At the DFT (PBEsol) level, a neutral S-on-Se antisite (SSe) (site 3 of 4) in ordered PbS0.125Se0.875 (Pmmm) (supercell size: 32 atoms) shows a computed electronic gap between occupied and empty levels of 0.151 eV and a computed largest eigenvalue gap in the neighborhood of the Fermi level of 0.235 eV. At the DFT (r2SCAN) level, a neutral missing Sr atom (VSr) in Sr2Ir2O7 (Fd-3m) (supercell size: 44 atoms) shows a maximum atomic displacement in the host lattice of 0.287 Å. According to DFT (r2SCAN), a neutral Ni vacancy (site 2 of 3) in Fe4Ni3 (P-1) (28-atom cell) has an average outward breathing displacement of the defect's nearest neighbours of -0.017 Å and a maximum atomic displacement in the host lattice of 0.084 Å. According to rMS-RPBEl, a neutral missing Sc atom (VSc) (site 2 of 4) in ordered Sc0.625Al0.375N (P-4) (supercell size: 32 atoms) has a total magnetization of the cell of 0.999 Bohr magnetons and a largest atomic spin magnetic moment of 0.155 Bohr magnetons. At the TM level, CaCo4Cu3O12 (Im-3) shows a density of states within about 0.4 eV of the Fermi energy of 0.550 states/eV per atom, a spin polarization near the Fermi level of -22.84 % and a largest atomic spin magnetic moment of 0.164 Bohr magnetons. At the DFT (PBEsol) level, a Eu dopant on a La site (EuLa) in pyrochlore lanthanum zirconate (1 out of 8) shows a lattice constant a of 10.71 Å, an average distance from the impurity site to the 8 nearest atoms of 2.500 Å and a relative change in volume per atom of -0.635 %. According to DFT (PBEsol), TaWMo4Al2 (R-3m) has a density of states within about 0.4 eV of the Fermi energy of 0.924 states/eV per atom. At the DFT (r2SCAN) level, an Au dopant on a Mg site (AuMg) in MgZn2WN4 (I-42m) (1 out of 5) shows a lattice constant a of 4.724 Å, a unit cell dimension c of 8.956 Å, an average distance from the impurity site to the 4 nearest atoms of 2.231 Å and a relative change in volume per atom of 0.957 %. According to DFT (r2SCAN), a F dopant on an O site (FO) (site 1 of 4) in Sc2PbZrO6 (Pmn21) (1 out of 24) has a substitution energy of 1.1 eV. At the rVV10 level, Cs2LiAgBr2Cl2 (Pmm2) shows an average volume per atom of 32 Å³ per atom. According to hybrid DFT (HSE06), FeCo4 (P-3m1) has a total magnetic moment per atom of 2.0 μB/atom. Experimentally, Fe0.2Co0.8 (alloy) has a saturation moment per atom of 1.95 μB. According to DFT (r2SCAN), a Ni dopant on a Co site (NiCo) in CeCo3B2 (P6/mmm) (1 out of 18) has a lattice constant a of 5.022 Å, a unit cell dimension c of 2.986 Å, an average distance from the impurity site to the 4 nearest atoms of 2.091 Å and a relative change in volume per atom of 0.214 %.